Calculated properties

Within r²SCAN+rVV10, the reaction P-O + NH3 → P-NH2 + H-O of one molecule with one P-O bond in phosphosilicate glass with one P to eight Si (modelled as Si32P4O74) (at one 1.58 Å bond picked for a low transition state, with the attacked P bonded to 4 O, and the leaving O to 2 P at an angle of 132° to the bond, at the transition state) (remark: the glass is a bond-switching model) is found to have a leaving-group distance d(P–O_lg) at the attacked P of 2.20 angstrom, a P–N_mol distance at the attacked P of 1.81 angstrom, an internuclear distance r from the transferred H to the N of the attacking molecule of 1.03 angstrom and a distance of the transferred hydrogen atom from the leaving oxygen atom of 2.15 angstrom.

Within r²SCAN+rVV10, the reaction P-O + H2 → P-H + H-O of one molecule with one P-O bond in borophosphosilicate glass (Si28B6P4O75, B:P:Si = 3:2:14) (at one 1.56 Å bond picked for a low transition state, with the attacked P bonded to 4 O, and the leaving O to 1 P and 1 Si at an angle of 152° to the bond, at the transition state) (remark: the glass is a bond-switching model; other bonds change too; the highest of 3 saddles; the H passes by way of another atom; a higher saddle may lie on the way) is found to have a leaving-group distance d(P–O_lg) at the attacked P of 1.62 angstrom, an interatomic distance from the attacked P center to the attacking H of the reacting molecule of 1.76 angstrom, a distance between the attacking H of the molecule and the transferred H of 2.03 angstrom and a distance of the transferred hydrogen atom from the leaving oxygen atom of 3.29 angstrom.